Computed values

We ran r²SCAN on NbFeRh6 (P4/mmm, #123) and found that its shear modulus is 140 GPa, its Young's modulus is 357 GPa, its Poisson's ratio is 0.27, its mass per unit volume is 11.4 g/cm^3, its bulk modulus B is 259 GPa and its universal elastic anisotropy (AU) is 0.51.
When Ba4La2Cu6O13 (Fmmm, #69) is calculated with r²SCAN, the shear modulus is 49.6 GPa, the Young's modulus is 129 GPa, the Poisson's ratio is 0.30, the mass per unit volume is 6.43 g/cm^3, the bulk modulus B is 105 GPa and the universal elastic anisotropy (AU) is 0.61.